Relaxed structures from a DFT study of Si on Al's site at the As core of the 90° Shockley partial in AlAs (F-43m)

They can include metastable forms and reference structures, such as a clean host or a free molecule. Learned potentials proposed many of the starting structures, and made any amorphous part.

The defect in the dipole's cell (Al287As288Si, charge -1), relaxed in r2SCAN:
576
Lattice="19.6482 -19.728 0.0167 22.0094 19.728 -0.0284 0 0 16.0645" pbc="T T T"
As 20.436 -16.857 0.024
Al 22.734 -16.029 0.023
As 15.676 -13.573 0.024
As 22.631 -13.569 0.014
Al 18.001 -12.744 0.022
As 10.992 -10.276 0.03
As 17.976 -10.277 0.014
Al 20.299 -9.454 0.009
Al 13.326 -9.433 0.008
As 20.338 -6.99 0.006
Al 29.495 -6.27 0.012
Al 22.658 -6.161 0
Al 8.613 -6.129 0.024
Al 15.718 -6.15 0.003
As 29.543 -3.846 0.015
As 8.52 -3.672 0.025
Al 3.817 -2.865 0.019
Al 18.213 -2.869 -0.001
As 38.215 -0.415 -0.001
Al 1.114 0.416 0.027
Al 7.937 0.4 0.044
As 35.459 2.797 0.043
As 21.202 2.877 -0.009
Al 23.537 3.706 -0.012
Al 37.778 3.684 0.013
Al 16.692 3.76 -0.004
As 30.662 6.094 0.03
As 16.756 6.204 0.002
As 23.642 6.168 -0.004
Al 19.052 7.008 -0.004
Al 25.976 6.978 0.001
Al 32.995 6.957 0.015
As 26.004 9.445 0.001
As 19.066 9.463 0.002
Al 14.451 10.226 0.017
Al 21.369 10.284 -0.003
Al 28.332 10.272 0.013
As 14.413 12.675 0.047
As 21.324 12.744 -0.004
As 28.301 12.739 0
Al 16.685 13.521 0.033
Al 23.633 13.566 -0.005
As 23.513 16.025 -0.013
Al 18.862 16.87 0.025
As 36.209 -3.722 0.09
Al 31.791 -2.933 0.1
As 3.449 -0.418 0.082
Al 35.849 0.324 0.071
Al 30.658 3.596 0.07
As 31.529 -0.575 0.159
Al 13.979 0.616 0.251
Al 11.656 0.605 1.363
As 12.26 -3.58 1.863
Al 24.376 0.417 1.925
As 10.973 2.932 1.924
As 16.984 -16.848 2.035
Al 19.292 -16.019 2.033
As 19.176 -13.561 2.026
As 26.072 -13.525 1.993
Al 14.478 -12.77 2.034
Al 21.487 -12.74 2.021
As 14.477 -10.285 2.022
As 21.449 -10.281 2.015
As 28.347 -10.271 1.993
Al 16.812 -9.451 2.023
Al 23.755 -9.453 2.012
Al 30.665 -9.51 2.004
Al 9.831 -9.407 2.04
As 30.658 -7.073 2.003
As 16.856 -6.981 2.024
As 23.78 -6.998 2.009
As 9.843 -6.912 2.029
Al 19.193 -6.161 2.015
Al 26.088 -6.191 2.001
Al 12.193 -6.064 1.958
As 5.032 -3.673 2.036
As 19.33 -3.697 2.018
As 26.178 -3.734 1.998
Al 21.672 -2.86 2
Al 28.48 -2.929 1.996
Al 14.703 -2.818 1.987
As 34.678 -0.56 2.046
As 28.768 -0.478 2.006
As 22.018 -0.409 1.986
Al 17.546 0.41 2.029
Al 39.347 0.429 1.997
As 4.233 2.869 2.01
As 17.772 2.872 2.003
As 24.703 2.87 1.987
Al 34.205 3.562 2.046
Al 20.075 3.707 2.003
Al 27.079 3.658 1.987
Al 6.496 3.755 1.969
Al 13.239 3.795 1.97
As 27.149 6.135 2.002
As 34.155 6.068 2.018
As 13.299 6.231 2.001
As 20.18 6.17 2.005
Al 29.498 6.944 2.039
Al 8.722 7.015 1.958
Al 15.605 6.993 2.009
Al 22.493 6.998 2.004
As 15.61 9.44 2.02
As 29.519 9.437 2.021
As 22.524 9.462 2.006
Al 17.906 10.256 2.01
Al 24.843 10.286 2.007
As 17.869 12.713 2.013
As 24.812 12.752 2.006
Al 20.162 13.55 2.006
Al 27.134 13.591 2.01
As 20.044 16.005 1.998
Al 22.333 16.852 1.995
As 22.015 19.304 1.998
Al 32.939 -6.236 2.077
As 32.93 -3.758 2.144
Si 35.127 -2.866 2.062
Al 7.36 -2.794 2.067
As 15.272 -0.423 2.063
Al 4.654 0.423 2.065
As 31.787 2.741 2.122
As 7.032 -0.345 2.186
Al 31.113 0.34 2.306
As 11.798 -0.39 3.678
Al 11.203 -2.762 3.933
Al 27.654 0.41 3.931
Al 35.942 0.358 3.908
As 20.448 -16.852 4.041
Al 22.749 -16.026 4.038
As 15.687 -13.569 4.036
As 22.636 -13.568 4.028
Al 18.01 -12.741 4.033
Al 24.934 -12.742 4.017
As 10.993 -10.283 4.041
As 17.982 -10.278 4.027
As 24.891 -10.29 4.015
Al 20.303 -9.456 4.023
Al 27.194 -9.491 4.004
Al 13.316 -9.407 4.021
As 27.193 -7.052 4.006
As 20.34 -6.995 4.02
As 13.337 -6.915 3.999
Al 29.509 -6.329 4.009
Al 22.655 -6.163 4.014
Al 15.697 -6.125 4.03
Al 8.686 -6.011 4.04
As 29.533 -3.914 3.966
As 15.801 -3.657 4.038
As 22.779 -3.705 4.011
As 36.257 -3.732 3.99
As 8.715 -3.495 4.046
Al 3.796 -2.874 4.036
Al 18.184 -2.852 4.022
Al 25.098 -2.882 4.002
As 3.457 -0.421 4.029
As 25.359 -0.426 3.994
As 38.285 -0.412 4.022
Al 1.138 0.422 4.019
Al 14.094 0.39 4.038
Al 20.912 0.424 4.022
As 28.213 2.831 4.03
As 35.486 2.814 4.021
As 14.329 2.864 3.963
As 21.212 2.879 4.008
As 7.569 3.012 4.004
Al 16.626 3.689 4.003
Al 23.545 3.708 3.995
Al 37.799 3.695 4.01
Al 9.87 3.783 3.953
As 9.863 6.229 3.96
As 16.724 6.151 4.013
As 23.653 6.175 4.006
Al 32.994 6.949 4.024
Al 12.16 7.016 4.005
Al 19.027 6.977 4.012
Al 25.986 6.995 4.004
As 19.053 9.437 4.015
As 12.153 9.453 4.011
As 26.025 9.47 4.011
Al 14.459 10.228 4.027
Al 21.357 10.269 4.014
Al 28.358 10.315 4.019
As 21.316 12.729 4.014
As 28.362 12.804 4.012
Al 16.704 13.513 4.006
Al 23.624 13.557 4.012
As 23.499 16.015 4.007
Al 18.902 16.871 3.99
As 18.573 -0.409 4.078
Al 30.639 3.589 4.113
As 30.654 6.085 4.07
As 14.431 12.673 4.051
Al 31.74 -2.997 4.207
Al 8.053 0.612 4.278
As 31.229 -0.598 4.715
Al 10.373 0.602 5.387
As 28.92 -0.615 5.758
As 34.893 -0.449 5.947
As 10.985 2.936 5.94
As 19.176 -13.56 6.044
As 26.068 -13.526 6.04
Al 14.517 -12.727 6.04
Al 21.488 -12.741 6.038
As 14.494 -10.255 6.026
As 21.45 -10.281 6.032
As 28.342 -10.277 6.014
Al 23.757 -9.455 6.021
Al 30.651 -9.501 6.037
Al 9.832 -9.408 6.046
Al 16.827 -9.441 6.033
As 30.645 -7.064 6.039
As 16.867 -6.979 6.025
As 23.781 -7 6.021
As 9.841 -6.913 6.045
Al 19.201 -6.16 6.026
Al 26.094 -6.208 6.016
Al 12.19 -6.063 6.027
As 26.185 -3.757 6.005
As 5.008 -3.704 6.036
As 19.334 -3.702 6.021
As 12.249 -3.575 6.028
Al 28.504 -3.032 5.969
Al 21.671 -2.864 6.019
Al 35.123 -2.902 6.036
Al 7.323 -2.812 6.038
As 22.011 -0.415 6.03
Al 24.322 0.444 6.008
Al 39.393 0.437 6.021
As 4.222 2.873 6.037
As 17.747 2.869 6.017
As 24.679 2.891 6.016
Al 13.272 3.726 5.98
Al 20.063 3.698 6.012
Al 27.037 3.708 6.005
Al 34.303 3.676 6.043
Al 6.494 3.753 6.037
As 34.206 6.148 6.03
As 13.295 6.18 5.998
As 20.173 6.163 6.02
As 27.134 6.172 6.024
Al 8.721 7.006 5.98
Al 15.595 6.981 6.02
Al 22.488 6.989 6.015
Al 29.482 6.976 6.049
As 15.606 9.432 6.032
As 22.518 9.453 6.022
As 29.513 9.459 6.033
Al 17.902 10.258 6.017
Al 24.838 10.274 6.02
As 17.865 12.717 6.013
As 24.8 12.737 6.019
Al 20.159 13.554 6.02
Al 27.122 13.569 6.016
As 20.029 16.011 6.009
Al 22.328 16.854 6.015
As 22.071 19.316 6.024
As 16.976 -16.845 6.054
Al 19.291 -16.02 6.051
Al 32.943 -6.286 6.087
As 32.918 -3.848 6.143
Al 14.663 -2.795 6.065
As 6.757 -0.412 6.11
Al 4.485 0.412 6.077
Al 17.376 0.421 6.072
As 31.963 2.826 6.144
As 14.992 -0.348 6.187
Al 32.644 0.445 6.415
As 10.226 -0.407 7.686
Al 10.838 -2.788 7.943
As 25.546 -0.414 7.936
Al 27.933 0.419 7.868
Al 35.979 0.394 7.943
As 22.639 -13.56 8.047
Al 24.928 -12.7 8.035
As 17.982 -10.268 8.046
As 24.901 -10.25 8.032
Al 27.212 -9.456 8.022
Al 13.326 -9.43 8.039
Al 20.305 -9.448 8.04
As 13.367 -6.956 8.014
As 20.343 -6.985 8.037
As 27.233 -7.002 8.026
Al 22.664 -6.158 8.03
Al 29.543 -6.216 8.042
Al 15.717 -6.148 8.036
As 29.613 -3.753 8.026
As 36.281 -3.785 8.018
As 15.85 -3.691 8.03
As 22.8 -3.694 8.023
Al 18.209 -2.867 8.034
Al 25.127 -2.862 8.004
As 18.574 -0.423 8.028
As 38.29 -0.429 8.021
Al 20.89 0.43 8.019
As 7.632 2.875 8.018
As 21.196 2.883 8.027
As 28.248 2.861 7.986
As 14.409 3.015 8.015
Al 23.528 3.717 8.023
Al 37.809 3.71 8.04
Al 9.887 3.764 7.954
Al 16.691 3.763 8.027
As 9.857 6.208 7.982
As 16.755 6.208 8.031
As 23.637 6.177 8.031
Al 12.163 6.98 8.007
Al 19.05 7.015 8.028
Al 25.97 6.988 8.035
Al 32.996 6.964 8.037
As 12.156 9.42 8.014
As 19.06 9.471 8.033
As 26 9.453 8.036
Al 14.457 10.219 8.046
Al 21.366 10.285 8.031
Al 28.33 10.277 8.042
As 21.319 12.744 8.033
As 28.299 12.744 8.032
Al 16.715 13.496 8.029
Al 23.63 13.565 8.031
As 23.509 16.023 8.027
Al 18.889 16.838 8.028
As 20.445 -16.853 8.063
Al 22.742 -16.022 8.059
As 15.686 -13.555 8.055
Al 18.012 -12.733 8.053
As 10.992 -10.271 8.059
Al 8.612 -6.128 8.056
As 8.518 -3.671 8.059
Al 3.815 -2.868 8.057
As 3.467 -0.419 8.129
Al 1.142 0.421 8.088
Al 7.936 0.4 8.079
As 35.487 2.832 8.058
Al 30.648 3.633 8.095
As 30.656 6.117 8.056
As 14.43 12.664 8.08
Al 31.93 -3.015 8.213
Al 13.979 0.616 8.284
As 32.497 -0.611 8.701
Al 11.655 0.604 9.396
As 34.763 -0.607 9.827
As 12.26 -3.578 9.896
As 28.824 -0.473 9.918
As 26.068 -13.528 10.027
As 21.454 -10.276 10.046
As 28.337 -10.281 10.026
Al 30.651 -9.528 10.034
Al 23.761 -9.447 10.043
As 30.641 -7.097 10.035
As 23.79 -6.991 10.037
Al 19.196 -6.158 10.047
Al 26.1 -6.182 10.03
Al 12.193 -6.063 9.991
As 19.335 -3.695 10.048
As 26.198 -3.722 10.017
Al 21.677 -2.858 10.03
Al 28.506 -2.931 10.024
Al 14.703 -2.817 10.021
As 22.024 -0.407 10.015
Al 24.38 0.426 9.963
Al 39.335 0.434 10.043
As 4.233 2.867 10.046
As 10.973 2.93 9.956
As 17.77 2.876 10.037
As 24.7 2.878 10.017
Al 20.072 3.715 10.04
Al 27.072 3.672 10.025
Al 6.495 3.753 10.003
Al 13.239 3.793 10.002
As 27.147 6.146 10.035
As 34.154 6.081 10.042
As 13.299 6.229 10.033
As 20.176 6.179 10.041
Al 8.717 7.007 9.989
Al 15.605 6.991 10.041
Al 22.49 7.003 10.042
As 22.519 9.466 10.044
Al 17.902 10.266 10.047
Al 24.84 10.288 10.045
As 24.807 12.753 10.044
Al 20.151 13.553 10.044
Al 27.131 13.59 10.046
As 20.031 16.009 10.044
Al 22.321 16.85 10.036
As 22.003 19.304 10.043
As 16.986 -16.842 10.07
Al 19.298 -16.014 10.07
As 19.179 -13.556 10.059
Al 14.481 -12.763 10.063
Al 21.49 -12.736 10.053
As 14.478 -10.279 10.054
Al 9.833 -9.405 10.071
Al 16.815 -9.448 10.055
As 16.858 -6.978 10.056
As 9.844 -6.91 10.061
Al 32.931 -6.316 10.129
As 5.028 -3.674 10.075
Al 35.148 -3.036 10.056
Al 7.357 -2.796 10.103
As 15.271 -0.421 10.098
Al 4.659 0.422 10.112
Al 17.544 0.414 10.066
As 31.765 2.787 10.144
Al 34.199 3.581 10.057
Al 29.492 6.963 10.07
As 15.611 9.436 10.053
As 29.517 9.449 10.05
As 17.857 12.722 10.055
As 32.899 -3.887 10.24
As 7.036 -0.346 10.224
Al 31.068 0.408 10.391
As 11.797 -0.39 11.711
Al 27.726 0.39 11.918
As 24.885 -10.293 12.048
Al 27.188 -9.496 12.037
As 27.182 -7.057 12.039
As 20.343 -6.995 12.049
As 13.339 -6.912 12.031
Al 29.497 -6.335 12.04
Al 22.659 -6.161 12.043
As 29.495 -3.919 12.015
As 22.79 -3.702 12.036
Al 25.111 -2.877 12.028
Al 11.204 -2.762 11.966
As 25.408 -0.423 12.003
As 38.122 -0.42 11.985
Al 35.742 0.411 11.99
As 28.223 2.827 12.049
As 14.328 2.865 11.997
As 21.215 2.879 12.04
As 7.57 3.009 12.036
Al 16.625 3.691 12.037
Al 23.549 3.706 12.034
Al 37.794 3.696 12.039
Al 9.87 3.779 11.986
As 9.861 6.224 11.991
As 16.723 6.153 12.048
As 23.654 6.173 12.041
Al 12.158 7.011 12.036
Al 19.023 6.987 12.05
Al 25.988 6.991 12.045
As 12.149 9.445 12.04
As 26.026 9.467 12.046
As 28.362 12.802 12.046
Al 18.864 16.857 12.042
As 20.446 -16.854 12.077
Al 22.747 -16.026 12.073
As 15.68 -13.568 12.067
As 22.632 -13.57 12.061
Al 18.006 -12.742 12.064
Al 24.93 -12.745 12.051
As 10.995 -10.28 12.073
As 17.981 -10.279 12.058
Al 20.303 -9.456 12.054
Al 13.319 -9.404 12.055
Al 15.699 -6.123 12.062
Al 8.687 -6.013 12.074
As 36.26 -3.754 12.119
As 15.805 -3.656 12.07
As 8.716 -3.497 12.079
Al 3.787 -2.875 12.074
Al 18.189 -2.85 12.054
As 3.444 -0.423 12.068
As 18.581 -0.407 12.11
Al 1.121 0.419 12.063
Al 14.093 0.391 12.072
Al 20.923 0.423 12.057
As 35.455 2.857 12.052
Al 30.63 3.632 12.147
As 30.65 6.115 12.097
Al 32.997 6.953 12.06
As 19.044 9.45 12.058
Al 14.46 10.21 12.068
Al 21.351 10.275 12.053
Al 28.358 10.314 12.055
As 14.438 12.643 12.105
As 21.305 12.736 12.056
Al 16.704 13.519 12.071
Al 23.616 13.559 12.05
As 23.486 16.017 12.051
Al 31.71 -3.026 12.22
Al 8.056 0.611 12.314
As 31.214 -0.613 12.636
Al 10.375 0.602 13.422
As 28.907 -0.63 13.79
As 28.335 -10.285 14.045
Al 26.08 -6.212 14.049
As 26.162 -3.761 14.043
Al 28.482 -3.046 14.03
Al 21.681 -2.865 14.049
As 34.807 -0.448 14.041
Al 24.367 0.428 14.041
Al 39.273 0.418 14.023
As 10.986 2.936 13.973
As 17.748 2.868 14.049
As 24.691 2.88 14.047
Al 13.272 3.728 14.014
Al 20.065 3.696 14.045
Al 27.055 3.68 14.049
As 13.294 6.181 14.032
Al 8.718 7 14.01
Al 22.49 6.987 14.048
Al 27.122 13.567 14.049
As 21.989 19.317 14.036
As 16.953 -16.854 14.083
Al 19.274 -16.03 14.081
As 19.165 -13.569 14.076
As 26.064 -13.53 14.072
Al 14.515 -12.727 14.078
Al 21.478 -12.748 14.07
As 14.494 -10.255 14.06
As 21.442 -10.288 14.065
Al 23.748 -9.461 14.054
Al 30.644 -9.51 14.063
Al 9.833 -9.411 14.082
Al 16.827 -9.442 14.066
As 30.626 -7.078 14.071
As 16.869 -6.979 14.057
As 23.77 -7.006 14.053
As 9.843 -6.916 14.078
Al 32.919 -6.286 14.112
Al 19.204 -6.16 14.057
Al 12.191 -6.064 14.06
As 5.01 -3.706 14.067
As 19.341 -3.702 14.05
As 12.251 -3.575 14.06
Al 35.06 -2.895 14.097
Al 7.324 -2.813 14.07
Al 14.665 -2.794 14.097
As 6.757 -0.414 14.142
As 22.041 -0.418 14.054
Al 4.485 0.41 14.107
Al 17.38 0.42 14.103
As 4.222 2.871 14.069
As 31.947 2.852 14.141
Al 34.277 3.681 14.099
Al 6.494 3.75 14.069
As 20.174 6.162 14.051
As 27.142 6.152 14.057
As 34.206 6.153 14.069
Al 15.595 6.978 14.058
Al 29.486 6.971 14.095
As 15.606 9.427 14.077
As 22.52 9.451 14.053
As 29.514 9.455 14.069
Al 17.896 10.268 14.069
Al 24.84 10.272 14.054
As 17.852 12.732 14.085
As 24.801 12.735 14.051
Al 20.146 13.565 14.063
As 20.004 16.026 14.068
Al 22.305 16.86 14.058
As 32.866 -3.857 14.179
As 14.994 -0.348 14.219
Al 32.536 0.451 14.369
As 10.227 -0.408 15.719
Al 28.012 0.365 15.935
As 13.368 -6.958 16.047
Al 25.117 -2.857 16.048
Al 10.84 -2.789 15.974
As 25.57 -0.42 15.987
Al 20.904 0.422 16.042
As 28.265 2.826 16.029
As 7.634 2.876 16.049
As 14.409 3.015 16.048
Al 9.888 3.766 15.987
As 9.857 6.21 16.015
Al 12.163 6.984 16.04
As 12.154 9.424 16.046
Al 24.919 -12.712 16.067
As 24.885 -10.268 16.065
Al 27.194 -9.481 16.054
As 27.192 -7.04 16.06
As 15.852 -3.693 16.061
As 22.793 -3.698 16.059
As 18.583 -0.426 16.056
